Simulation summary

TaBeB in P-6m2 by linear response in PBEsol → electron-phonon coupling λ 0.05
Zr2AgH2 (zirconium silver hydride) in I4/mmm by linear response in PBEsol → electron-phonon coupling λ 0.69
L10 PtZn by linear response in PBEsol → electron-phonon coupling λ 0.15